Calculated properties

formula  space group  theory  result
NiCr2S4  C2/m  HSE06  calculated lowest direct bandgap 1.39 eV
Ag<sub>2</sub>BiSbS<sub>4</sub>  Imma, no. 74  HSE06  calculated lowest direct bandgap 1.90 eV
PdGe<sub>2</sub>  Cmce, no. 64  r²SCAN  atomic volume 17 Å³ per atom
SrBeSi<sub>2</sub>  Cmcm, no. 63  vdW-DF-cx  volumetric mass density 3.49 g cm⁻³; density of states at the Fermi energy 0.21 per eV per atom